First-principles data

Formula; Symmetry; Case; Functional; Remark; Result
Cu-Sn compound Cu₃Sn; P6₃/mmc; Y atom occupying a Sn lattice site, 1 in every 6 substituted; DFT (PBEsol); -; density of states within about 0.4 eV of the Fermi energy 0.300 states/eV per atom
Sr-Rh compound Sr₂Rh; Fm-3m; -; optB88-vdW; -; "density of states within about 0.2 eV of the Fermi energy 0.908 states/eV per atom; average band velocity magnitude at E_F 3.585 10⁵ m/s"
Mg-La-Sc compound Mg₆LaSc; P4/mmm; neutral Mg vacancy (next to 2 La, 10 Mg and 2 Sc), 32-atom cell, μ_i = μ_i(pure element); DFT (PBEsol); -; formation energy E_f 1.12 eV
WMo2Co2; I4mm; (110) surface, 8.8 Å film; PET-OMat-S (machine-learned potential); -; surface energy γ 2.52 J/m²
barium magnesium ruthenium oxide BaMgRu₂O₈; I-4; -; AM05; -; "density of states within about 0.4 eV of the Fermi energy 0.542 states/eV per atom; degree of spin polarisation around E_F 5.38 %; maximum atom-resolved spin moment 0.875 Bohr magnetons"
Ta-W compound Ta₇W₅; Cmmm; neutral antisite W on the Ta sublattice (next to 8 Ta), supercell of 24 atoms, under tungsten-rich conditions; mBEEF; doubtful: it includes the strain energy of another functional's geometry; formation energy E_f -0.20 eV
Mg-Y-Pd-Al compound MgY₂Pd₃Al₄; P-4m2; Cu atom occupying a Pd lattice site (8-fold site), 1 in every 12 substituted; AM05; -; density of states within about 0.4 eV of the Fermi energy 0.586 states/eV per atom
hafnium zirconium niobium nitride Hf₂Zr₂Nb₃N₇; C2/m; (100) surface plane, film thickness 9.9 Å; HSE06 hybrid DFT; doubtful; density of states within about 0.2 eV of the Fermi energy 0.362 states/eV per atom
Pt₃SSe₃Te₂; Cm; (010) surface plane, film thickness 5.8 Å; r2SCAN meta-GGA; -; theoretical band gap 0.00 eV
Ga₅NPAs₃; Imm2; -; HSE06 hybrid DFT; -; theoretical band gap 0.84 eV
Fe-Co-Ga compound FeCo₂Ga; Fm-3m; Pd atom occupying a Co lattice site, 1 in every 16 substituted; SevenNet-0 (machine-learned potential); -; energy of substitution 0.03 eV
Cs2KInCl6; Fm-3m; -; HSE06 hybrid DFT; -; theoretical band gap 5.05 eV